Computed values

formula, space group, system, method, result
AlB5N6, No. 156, -, DFT (r2SCAN), theoretical widest band gap in the vicinity of the Fermi level 3.990 eV; theoretical HOMO-LUMO energy gap ΔEHL 3.990 eV
Hf2PdAu3, No. 99, -, DFT (r2SCAN), mean atomic volume 18 Å^3/atom
CsYZnSe3, No. 63, "N at the Se position (4-fold site), 1 of 18 replaced", DFT (PBEsol), substitution energy 2.9 eV
RhPd, No. 164, "(10-11) slab, d_slab = 9.1 Å", r²SCAN+SOC, DOS within ~0.2 eV of EF 1.746 states/eV per atom
FeCo5Pd, No. 160, "(11-20) slab, d_slab = 3.8 Å", DFT (PBEsol), magnetization M 1.8 μB per atom
MgAl2GeO6, No. 15, "(1 1 0) slab, d_slab = 12.5 Å", DFT-LDA, electron affinity χ 4.8 eV
LiScPtGe, No. 216, "Si at the Ge position, 1 of 8 replaced", r²SCAN0, theoretical widest band gap in the vicinity of the Fermi level 2.215 eV; theoretical HOMO-LUMO energy gap ΔEHL 2.215 eV
BaCd2, Imma, "Sr substituting for Ba, 1 in 8", DFT (PBEsol), DOS within ~0.4 eV of EF 0.754 states/eV per atom